Task: estimate the HSE06 with spin-orbit coupling result for Sr5BiS2F9 [P4mm].
Answer: difference between the minimum direct gap and the fundamental gap (HSE06+SOC) 0.01 eV

Task: estimate the HSE06 with spin-orbit coupling result for YBiZrO₅ [No. 160].
Answer: difference between the minimum direct gap and the fundamental gap (HSE06+SOC) 0.02 eV, valley splitting at the valence band maximum (HSE06) 20 meV and relative weight of the Rashba component in the HSE06 conduction-band-edge spin texture 100 %

Task: estimate the HSE06 with spin-orbit coupling result for rhombohedral BiAlO₃.
Answer: difference between the minimum direct gap and the fundamental gap (HSE06+SOC) 0.03 eV, valley splitting at the valence band maximum (HSE06) 0.000 meV and relative weight of the Rashba component in the HSE06 conduction-band-edge spin texture 87 %

Q: What does HSE06 with spin-orbit coupling give for KNaSrHgSbAs [No. 26]?
A: The difference between the minimum direct gap and the fundamental gap (HSE06+SOC) is 0.00 eV.